Computed values

Compound  Space group  Method  Mixing enthalpy with respect to Cm InAlPSb and Cm InGaPSb [meV atom⁻¹]
In2AlGaP2Sb2  Cm  LDA  -6.757